Computed values

Mg3ZnGa2 [Cmmm] by DFT (r2SCAN) => Bader partial charge averaged over Mg sites 1.52 e, Bader partial charge averaged over Zn sites -1.36 e, Bader partial charge averaged over Ga sites -1.60 e
Na3Ce2YS6 [#12] by DFT (r2SCAN) => Bader partial charge averaged over Na sites 0.87 e, Bader partial charge averaged over Ce sites 1.88 e, Bader partial charge averaged over Y sites 2.04 e, Bader partial charge averaged over S sites -1.40 e
CeTi2O6 [#15] by DFT (r2SCAN) => Bader partial charge averaged over Ce sites 2.49 e, Bader partial charge averaged over Ti sites 2.32 e, Bader partial charge averaged over O sites -1.19 e
RhPt6Cu5 [#71] by DFT (r2SCAN) => Bader partial charge averaged over Rh sites 0.18 e, Bader partial charge averaged over Pt sites -0.37 e, Bader partial charge averaged over Cu sites 0.41 e
Y2NS [R-3m] by DFT (r2SCAN) => Bader partial charge averaged over Y sites 1.81 e, Bader partial charge averaged over N sites -2.07 e, Bader partial charge averaged over S sites -1.55 e
HfPd3Ga2 [#164] by DFT (r2SCAN) => Bader partial charge averaged over Hf sites 1.78 e, Bader partial charge averaged over Pd sites -0.83 e, Bader partial charge averaged over Ga sites 0.36 e
Na2Mn2VSe6 [#12] by DFT (r2SCAN) => Bader partial charge averaged over Na sites 0.86 e, Bader partial charge averaged over Mn sites 1.21 e, Bader partial charge averaged over V sites 1.40 e, Bader partial charge averaged over Se sites -0.92 e
Na3Al(HPO4)(PO4)(OH) [C2/m] by DFT (r2SCAN) => Bader partial charge averaged over Na sites 0.89 e, Bader partial charge averaged over Al sites 2.61 e, Bader partial charge averaged over H sites 0.63 e, Bader partial charge averaged over P sites 3.88 e, Bader partial charge averaged over O sites -1.59 e
Mn5Al8 [#217] by DFT (r2SCAN) => Bader partial charge averaged over Mn sites -0.57 e, Bader partial charge averaged over Al sites 0.36 e
CeEuCo4Si4 [#123] by DFT (r2SCAN) => Bader partial charge averaged over Ce sites 1.54 e, Bader partial charge averaged over Eu sites 1.39 e, Bader partial charge averaged over Co sites -0.57 e, Bader partial charge averaged over Si sites -0.16 e
Li3AgPu2S6 [#12] by DFT (r2SCAN) => Bader partial charge averaged over Li sites 0.91 e, Bader partial charge averaged over Ag sites 0.50 e, Bader partial charge averaged over Pu sites 1.95 e, Bader partial charge averaged over S sites -1.19 e
Rb2ZnGe2O6 [C2221] by DFT (r2SCAN) => Bader partial charge averaged over Rb sites 0.87 e, Bader partial charge averaged over Zn sites 1.33 e, Bader partial charge averaged over Ge sites 2.43 e, Bader partial charge averaged over O sites -1.32 e